Calculated properties

Ru4H3BC12O12 (Cm); r2SCAN+rVV10; principal component of the electric field gradient at the boron site: -0.70 ×10²¹ V/m²; ηQ(B): 0.77; magnitude of the B quadrupole coupling constant: 0.682 MHz; B NQR frequency ν_NQR (highest line): 0.373 MHz
alpha-strontium metasilicate; r2SCAN meta-GGA; average Bader volume per Sr atom: 17.0 Å3; average Bader volume per Si atom: 2.9 Å3; average Bader volume per O atom: 18.0 Å3
orthorhombic RbSi2O4(OH) (No. 33); r2SCAN meta-GGA; effective mass of electrons: 0.49 mₑ
Ca2Fe(BO3)2 (P-1); r2SCAN+U; computed Eg: 3.24 eV
monoclinic Na3PaHf2S6 (No. 12); r2SCAN meta-GGA; ρλ along the worst axis: 210 ×10⁻¹⁶ Ω m²
tetragonal Hf4AgIn5 (No. 123); r2SCAN meta-GGA; closest Ag–In contact distance: 2.99 Å; closest Hf–In contact distance: 3.09 Å; nearest-neighbour spacing d(In–In): 3.12 Å
cubic AuZr2S4 (No. 227); r2SCAN meta-GGA; unscreened Drude plasma energy: 2.87 eV; energy of the lowest-lying plasmon: 18.84 eV; solar absorptance of an opaque sample: 66 %; visible light transmission (VLT) through a 10 nm film: 38 %; average imaginary part of the interband relative permittivity (800–2500 nm): 2.3
BaNd2ZnO5 (I4/mcm); r2SCAN meta-GGA; electron occupation of the 2p subshell per oxygen atom: 5.1; band center ε_2p − E_VBM of occupied O states: -1.81 eV